With TASK, we obtain for InNaO4Pb (space group I-4) a calculated bandgap of 2.3 eV.
Calculations on Ag8Ni (space group I4/mmm) with r2SCAN yield a crystal density of 10.32 g cm⁻³, an average nearest-neighbor distance of 2.808 angstrom and a mean Ni-site bond distance (CN = 12) of 2.814 angstrom.
With r2SCAN, we obtain for NiPtScZn (space group F222) a mean atomic volume of 15 Å³/atom.
With LDA, we obtain for AsIrTe (space group Pmn21) (-2% biaxial strain in the (100) plane) a mean atomic volume of 20 Å³/atom.
With r2SCAN, we obtain for Al2AsGaP2 (space group P3m1) (-1% uniaxial strain along [11-20]) a mean transverse normal strain of 0.235 %.
With PBEsol, we obtain for ZnHOF (space group Pmn21) an E − E(R3m) of 3.30 meV per atom.
Calculations on η-manganese(II) nitride (space group I4/mmm) (+1.5% biaxial strain in the (001) plane) with AM05 yield a net magnetic moment μ of 0.0 μ_B/atom.
With r2SCAN, we obtain for Cl3Mg3P (space group Pm-3m) an effective mass of electrons of 0.36 m0.
With HSE06+D3, we obtain for Ga3Hg3I3Se2Te (space group P31m) a calculated bandgap of 1.5 eV.
Experimentally, CaI2 (P-3m1) has a band gap of 6.0 eV. With r2SCAN-L, we obtain for CdI2-type CaI2 (space group P-3m1) a calculated bandgap of 3.9 eV.
With r2SCAN, we obtain for AcF6Ga (space group R-3m) (at 12 GPa) a min. optical phonon freq. at Γ (imag. as negative) of -115.0 cm^-1.
With optB86b-vdW, we obtain for xenon (space group P63/mmc) (at 3 GPa) a mean atomic volume of 43 Å³/atom.
With PBEsol, we obtain for CuPt-ordered As2GaIn (space group R3m) an E − E(P3m1) of -9.86 meV per atom.
With LDA, we obtain for SnGe2 (space group P-3m1) (+1% biaxial strain in the (0001) plane, other dimensions held) a near-Fermi-level density of states (DOS, window half-width ≈ 0.2 eV) of 0.045 states/eV per atom, an E(ε) − E(0) of 2.409 meV per atom and an average in-plane stress (tensile positive) of 1.446 GPa.
Calculations on BaHgSe2 (space group Amm2) with r2SCAN yield an a-axis lattice constant of 4.400 angstrom, a lattice parameter b of 11.67 angstrom, a lattice parameter c of 9.929 angstrom, a crystal density of 6.458 g cm⁻³, an average nearest-neighbor distance of 2.739 angstrom and a shortest Se–neighbor distance in the first coordination shell of 2.482 angstrom.
Calculations on HfPdNiAl (space group P63mc) with r2SCAN+SOC yield a near-Fermi-level density of states (DOS, window half-width ≈ 0.2 eV) of 0.554 states/eV per atom.